Calculated properties

crystal  case  method  remark  result
adsorbate-free β-Si<sub>3</sub>N<sub>4</sub>(0001)  etch step Br2(g) → Br (on 1 N and 1 Si) + Br (on 1 Si) (Br2 breaking its Br-Br bond), lateral cell size: 1.50 nm²  HSE06-D3(BJ)//r²SCAN+rVV10  the surface is metastable, as it has a lower form  theoretical E<sub>g</sub> of the thin slab before reaction, surface states included 3.77 eV; vacuum-aligned HOMO level of the starting slab -6.76 eV; E<sub>LUMO</sub> − E<sub>vac</sub> of the slab before reaction -2.99 eV; theoretical gap between the highest occupied and lowest unoccupied levels of the thin slab at the TS, including surface states 1.16 eV; theoretical energy gap E<sub>g</sub> of the thin slab with its surface states after reaction, before product desorption 1.63 eV
α-cristobalite SiO<sub>2</sub>(101) with a single-silanol density of 4.9 nm⁻²  reaction O-InEt2* + H2O → O-InEt(OH)* + C2H6 (co-reactant's ligand exchange; following O-H* + InEt3 → O-InEt2* + C2H6; the grafted In is bonded to one O and one OH of the surface), computational cell spanning 1.63 nm^2  r²SCAN+rVV10  -  theoretical thin-slab E<sub>g</sub> including surface states prior to reaction 4.57 eV; theoretical gap between the highest occupied and lowest unoccupied levels of the thin slab at the transition state (surface states included) 4.96 eV; theoretical thin-slab E<sub>g</sub> including surface states after reaction and desorption of any gaseous byproduct 4.87 eV